{"compound": "TiTa6Nb2", "space_group": "P-3m1", "system": "(0001) surface, 17.0 Å film", "method": "r²SCAN+SOC", "near-Fermi-level density of states (DOS, window half-width ≈ 0.2 eV) [states/eV per atom]": 1.442}
{"compound": "W3Ta5", "space_group": "No. 155", "method": "r2SCAN", "near-Fermi-level density of states (DOS, window half-width ≈ 0.4 eV) [states/eV per atom]": 0.904, "mixing energy relative to Ta and W in the Pm-3n structure [meV atom⁻¹]": 12.72}
{"compound": "FeGeO3 clinopyroxene", "space_group": "C2/c", "system": "(001) surface, 5.0 Å film", "method": "r2SCAN", "E_surf [J/m^2]": 0.87}
{"compound": "MoCo3", "space_group": "Pmmn", "system": "(100) surface, 4.0 Å film", "method": "r²SCAN+rVV10", "remark": "doubtful", "WF [eV]": 5.04}
{"compound": "RhYBC", "space_group": "No. 129", "system": "neutral vacancy on the Rh sublattice, supercell of 32 atoms", "method": "rMS-RPBEl", "near-Fermi-level density of states (DOS, window half-width ≈ 0.4 eV) [states/eV per atom]": 0.358}
{"compound": "Tl2YNaCl6", "space_group": "No. 148", "system": "(11-20)-oriented surface, 11.3 Å slab", "method": "r2SCAN", "calculated minimum direct band gap [eV]": 4.124}
{"compound": "Cu2CoSc3", "space_group": "No. 65", "system": "neutral vacancy on the Sc sublattice (8-fold site), 24-atom cell, μ_i = μ_i(pure element)", "method": "r2SCAN", "formation energy E_f [eV]": 2.49}
{"compound": "In2AuPd", "space_group": "No. 123", "system": "(110)-oriented surface, 4.7 Å slab", "method": "LDA", "remark": "doubtful: the k-mesh, or the interpolation on it, may be too coarse", "near-Fermi-level density of states (DOS, window half-width ≈ 0.2 eV) [states/eV per atom]": 0.303}